DFT results

At the r²SCAN+rVV10 level, monoclinic K3AlSe3 [P21/c] shows an electron effective mass of 0.30 m₀.
At the DFT (r2SCAN) level, rhombohedral CaLa2Ir9 [R-3m] shows an unscreened Drude plasma frequency ħω_p of 3.15 eV, an unscreened plasma energy (minimum over polarisation directions) of 2.95 eV, a −ε′/ε″ (633 nm) of 0.18, a solar absorptance at zero transmittance of 37 %, a daylight transmission at 10 nm thickness of 16 % and a hyperbolic window width of 0.00 eV.